BEEF-vdW predicts that A15 Nb3Au has a density of states within about 0.4 eV of the Fermi level of 1.186 states/eV per atom.